{"compound": "OH-functionalized amorphous SiO2 (4.1 groups/nm²)", "system": "reaction (O)2SiH(NMe2)* + H2O → (O)2SiH(OH)* + HNMe2 (co-reactant's ligand exchange; following O-H* + SiH(NMe2)3 → O-SiH(NMe2)2* + HNMe2 and then O-H* + O-SiH(NMe2)2* → (O)2SiH(NMe2)* + HNMe2; the grafted Si is bonded to two O of the surface), calculated in a cell of 1.45 square nanometers", "method": "rev-vdW-DF2//r2SCAN+rVV10", "remark": "r2SCAN+rVV10 missed its lab check on barriers; one patch of a glass that a learned potential made", "barrier height ΔE‡ referenced to the adsorbed reactant state [eV]": 0.64, "energy of the activated complex with the isolated reactants taken as zero [eV]": 0.11, "backward activation energy from the adsorbed product complex [eV]": 1.14, "effective barrier with desorption included (largest climb from any state to a later one along the reaction path) [eV]": 0.74}
{"compound": "OH/H-terminated Ge(100)-(2×1), one of each per dimer, with all OH groups on the same side of the dimer row", "system": "reaction O-H* + MgCp2 → O-Mg(C5H5)* + CpH (first ligand exchange), cell cross-section 1.28 nm² parallel to the surface", "method": "rev-vdW-DF2//r2SCAN+rVV10", "remark": "r2SCAN+rVV10 missed its lab check on barriers; a higher saddle may lie on the way", "forward reaction barrier from the adsorbed state [eV]": 0.33, "ΔE‡ measured from the infinitely separated reactants [eV]": -0.61, "backward barrier from the adsorbed products [eV]": 0.32, "overall reaction barrier, maximum energy rise from any state to a subsequent state, including product desorption [eV]": 0.33}